Calculated properties

Formula & Symmetry & Case & Method & Result \\
\hline
Hg2SSe & P3m1 & -3.6% biaxial strain in the (0001) plane & DFT (PBEsol) & elastic strain energy 19.45 meV/atom; mean biaxial stress (tension positive) -3.004 GPa \\
rhombohedral Ge$_{5}$S$_{2}$Se$_{2}$Te & R$\bar{3}$m, No. 166 & - & DFT (PBEsol) & length of lattice vector a 3.924 Å; lattice parameter c 47.87 Å; D$_{calc}$ 5.564 g/cm3; nearest-neighbor distance averaged over all atoms 2.751 Å \\
orthorhombic Si$_{3}$C$_{2}$Ge & Imm2, No. 44 & - & DFT (PBEsol) & density of electronic states g(E) within roughly 0.2 eV on either side of the Fermi level 0.130 states/eV per atom \\
orthorhombic HgLiTe & Pnma, No. 62 & - & DFT (PBEsol) & density of electronic states g(E) within roughly 0.4 eV on either side of the Fermi level 0.289 states/eV per atom \\
rhombohedral V$_{2}$CSi & R$\bar{3}$m, No. 166 & - & DFT (PBEsol) & length of lattice vector a 2.871 Å; lattice parameter c 19.03 Å; D$_{calc}$ 5.206 g/cm3; nearest-neighbor distance averaged over all atoms 2.158 Å; minimum first-shell coordination distance d$_{min}$ of Si 2.643 Å; longest Si bond length in the first coordination shell 2.871 Å \\
rhombohedral GeSb$_{2}$S$_{2}$Te$_{2}$ & R3m, No. 160 & +3% biaxial strain in the (0001) plane & rev-vdW-DF2 & elastic strain energy 12.09 meV/atom; mean biaxial stress (tension positive) 2.340 GPa \\
8H-SiC & P63mc & +3% biaxial strain in the (10-10) plane, other dimensions held & EDIP (force field) & elastic strain energy 31.93 meV/atom; mean biaxial stress (tension positive) 15.85 GPa \\
KScHf2O6 & I-42m & - & LAK & heat of formation -3.49 eV/atom \\